We ran rev-vdW-DF2 on SiC(ads) → C(ads) + Si(ads) on Ir(111) (remark: not checked against measurements) and found that its ΔE$_r$ (each adsorbed species calculated separately) is -0.57 eV.
When the reaction MoF5* → MoF4* + F* on Mo(321) is calculated with r²SCAN+rVV10//rev-vdW-DF2 (remark: this method puts whole depositions too far uphill), the ΔE$_r$ (each adsorbed species calculated separately) is -1.57 eV.
When the reaction OH* + toluidine → C7H8N* + H2O (toluidine = p-toluidine) on SiOCH model surface of methylated a-SiO$_2$ (2.8 Si-CH$_3$/nm², 1.4 OH/nm²) (in-plane cell area 1.45 nm²) is calculated with rev-vdW-DF2//r²SCAN+rVV10 (remark: not checked against measurements; one patch of a glass that a learned potential made; the slab may have a lower form), the ΔE, separated reactants → adsorbed products is -0.12 eV, the ΔE$_r$ for non-interacting reactants going to non-interacting products is 0.18 eV and the desorption energy E$_{des}$ of the gas-phase product is 0.30 eV.
When the reaction Si-N + H2O → Si-OH + H-N of one molecule with one Si-N bond in hydrogenated amorphous silicon carbonitride (SiCN:H) with 39% H (modelled as Si36N22C28H54) (at one 1.77 Å bond picked as typical, with the attacked Si bonded to 1 N and 3 C, and the leaving N to 3 Si at angles of 113° and 119° to the bond) is calculated with r²SCAN+rVV10 (remark: this method missed its lab check on reaction energies; the glass is a bond-switching model), the product-state energy with the free molecule plus empty glass as the zero of energy (negative = more stable) is 0.33 eV.
When the reaction Sc(Me-amd)(Cp)* → Sc(Cp)* + Me-amd* on Al/Sc-terminated Al3Sc(111) (Me-amd: N,N'-dimethylacetamidinate) is calculated with RPBE//rev-vdW-DF2 (remark: this method puts whole depositions too far uphill), the ΔE$_r$ (each adsorbed species calculated separately) is 0.85 eV.
When the dissociation of adsorbed CH$_3$CH$_2$CH$_3$ into adsorbed CH$_3$CH$_2$CH$_2$ and adsorbed H on the Ru/Si-terminated (110) surface of CsCl-type RuSi is calculated with r²SCAN+rVV10//rev-vdW-DF2 (remark: not checked against measurements), the ΔE$_r$ (each adsorbed species calculated separately) is 0.56 eV.
When the reaction Ge (adatom) + Si (top layer) → Ge (top layer) + Si (adatom) (an adatom's exchange into the top layer) on adsorbate-free Si(001)-(2×1) (in-plane supercell area 2.36 nm²) is calculated with RPBE//r²SCAN+rVV10 (remark: not checked against measurements; a bare dimer is flat rather than buckled in some state), the reaction energy (negative = exothermic) is 0.63 eV and the reaction energy for forming the product at the most favorable site found is 0.35 eV.
When Ru(CH$_2$CHCHCH$_2$)* dissociation to Ru(CH$_2$CHCHCH)* + H* at the (10$\bar{1}$1) surface of ruthenium is calculated with rev-vdW-DF2 (remark: this method puts whole depositions too far uphill), the ΔE$_r$ (each adsorbed species calculated separately) is -0.37 eV.